Calculated properties

- C15H23AlSi (P-1): r2SCAN with spin–orbit coupling valence-band spin splitting Δv 0.00 meV, linear spin-splitting coefficient for holes 0.00 eV Å, SOC-induced conduction-band spin splitting 0.00 meV, coefficient α of the linear-in-k spin splitting in the conduction band 0.00 eV Å
- ZnC4N2S4O8F12 (P21/c): r2SCAN with spin–orbit coupling valence-band spin splitting Δv 0.00 meV, linear spin-splitting coefficient for holes 0.00 eV Å, SOC-induced conduction-band spin splitting 0.00 meV, coefficient α of the linear-in-k spin splitting in the conduction band 0.00 eV Å
- LiAc4AuO8 (Cmmm): r2SCAN with spin–orbit coupling valence-band spin splitting Δv 0.00 meV, linear spin-splitting coefficient for holes 0.00 eV Å, SOC-induced conduction-band spin splitting 0.00 meV, coefficient α of the linear-in-k spin splitting in the conduction band 0.00 eV Å
- AgCuI4Tl2 (I-42m): r2SCAN with spin–orbit coupling valence-band spin splitting Δv 30 meV, linear spin-splitting coefficient for holes 0.14 eV Å, SOC-induced conduction-band spin splitting 12 meV, coefficient α of the linear-in-k spin splitting in the conduction band 0.28 eV Å
- Br4K3Tl (I4/mmm): r2SCAN with spin–orbit coupling valence-band spin splitting Δv 0.00 meV, linear spin-splitting coefficient for holes 0.00 eV Å, SOC-induced conduction-band spin splitting 0.00 meV, coefficient α of the linear-in-k spin splitting in the conduction band 0.00 eV Å
- CsLiThSe3 (Cmcm): r2SCAN with spin–orbit coupling valence-band spin splitting Δv 0.00 meV, linear spin-splitting coefficient for holes 0.00 eV Å, SOC-induced conduction-band spin splitting 0.00 meV, coefficient α of the linear-in-k spin splitting in the conduction band 0.00 eV Å
- Bi3Rb3S8Sn (R-3m): r2SCAN with spin–orbit coupling valence-band spin splitting Δv 0.00 meV, linear spin-splitting coefficient for holes 0.00 eV Å, SOC-induced conduction-band spin splitting 0.00 meV, coefficient α of the linear-in-k spin splitting in the conduction band 0.00 eV Å
- NaPPdS4 (I4/mcm): r2SCAN with spin–orbit coupling valence-band spin splitting Δv 0.00 meV, linear spin-splitting coefficient for holes 0.00 eV Å, SOC-induced conduction-band spin splitting 0.00 meV, coefficient α of the linear-in-k spin splitting in the conduction band 0.00 eV Å
- K2O7Zn6 (P4_2/mnm): r2SCAN with spin–orbit coupling valence-band spin splitting Δv 0.00 meV, linear spin-splitting coefficient for holes 0.00 eV Å, SOC-induced conduction-band spin splitting 0.00 meV, coefficient α of the linear-in-k spin splitting in the conduction band 0.00 eV Å
- C16H48Si8 (P-1): r2SCAN with spin–orbit coupling valence-band spin splitting Δv 0.00 meV, linear spin-splitting coefficient for holes 0.00 eV Å, SOC-induced conduction-band spin splitting 0.00 meV, coefficient α of the linear-in-k spin splitting in the conduction band 0.00 eV Å
- Ge2O7Rb6 (P2_1/c): r2SCAN with spin–orbit coupling valence-band spin splitting Δv 0.00 meV, linear spin-splitting coefficient for holes 0.00 eV Å, SOC-induced conduction-band spin splitting 0.00 meV, coefficient α of the linear-in-k spin splitting in the conduction band 0.00 eV Å
- Al2Se2S (C2/m): r2SCAN with spin–orbit coupling valence-band spin splitting Δv 0.00 meV, linear spin-splitting coefficient for holes 0.00 eV Å, SOC-induced conduction-band spin splitting 0.00 meV, coefficient α of the linear-in-k spin splitting in the conduction band 0.00 eV Å